LDA run on Ca2CuAl3 [R-3m] finished: D(E) averaged from about 0.2 eV below to about 0.2 eV above E_F = 0.494 states/eV per atom
vdW-DF-cx run on MoPd₃ [Pmm2] finished: D(E) averaged from about 0.2 eV below to about 0.2 eV above E_F = 1.145 states/eV per atom, mean magnitude of the group velocity on the Fermi surface = 2.984 10⁵ m/s
vdW-DF2 run on Pd₄AuCu [P4/mmm] finished: D(E) averaged from about 0.2 eV below to about 0.2 eV above E_F = 1.275 states/eV per atom
HISS+SOC run on Mo₃C₂ [C2/m] finished: D(E) averaged from about 0.2 eV below to about 0.2 eV above E_F = 0.418 states/eV per atom
optB88-vdW run on LaPd₂Al [R-3m] finished: D(E) averaged from about 0.2 eV below to about 0.2 eV above E_F = 0.566 states/eV per atom, mean magnitude of the group velocity on the Fermi surface = 5.350 10⁵ m/s
vdW-DF-C09 run on CdNbPd₂ [P4/mmm] finished: D(E) averaged from about 0.2 eV below to about 0.2 eV above E_F = 0.491 states/eV per atom, mean magnitude of the group velocity on the Fermi surface = 5.320 10⁵ m/s
SOGGA run on Pt₆In₂N [Fm-3m] finished: D(E) averaged from about 0.2 eV below to about 0.2 eV above E_F = 0.648 states/eV per atom
rev-vdW-DF2 run on Zr₂Ta₃Ir [R-3m] finished: D(E) averaged from about 0.2 eV below to about 0.2 eV above E_F = 0.494 states/eV per atom